According to r2SCAN meta-GGA, the Sr3AgAsO6(11-20) surface (R-3c, rhombohedral) has a surface energy σ of 0.97 J m-2. According to r2SCAN+rVV10, the Pt6CuTe(100) surface (Fm-3m, cubic) has a surface energy σ of 1.18 J m-2.